DD-RSH-CAM run on ZB AsIn, copper substituting for indium (remark: this charge state isn't settled) finished: distance from the Cu atom to its nearest neighbour, As (charge -1) = 2.47 Å, displacement of the Cu atom from the lattice site (charge -1) = 0.04 Å